RPBE gives B at a Σ = 11 (113)[1-10] symmetric tilt GB in body-centred cubic W (solute concentration at the boundary of 1 atom/1.00 nm²) (remark: the same calculation in r2SCAN missed its lab check) an E_seg,min (from a bulk W interstitial site, negative if bound) of -4.12 eV.